bare (100) facet of TiN, etch step *NH2 + *NH → *N + NH3(g) (NH3 forming from NH2 and a neighbouring NH; once the site has reacted with 3 HBr), 1.16 nm² slab cell by r2SCAN+rVV10 (remark: the reference surface relaxed to a lower form; the saddle covers only a later part of the step) → N-H separation at the saddle point (bond formed in the reaction) 1.52 Å, nitrogen-hydrogen distance in the transition-state geometry, for the bond that breaks 1.16 Å, r‡(N-Ti), shorter of two cleaved bonds 2.06 Å, N-Ti interatomic distance at the saddle point, longer of two bonds the reaction breaks 3.84 Å, ω_imag at the TS, lower bound on its absolute value 645 cm⁻¹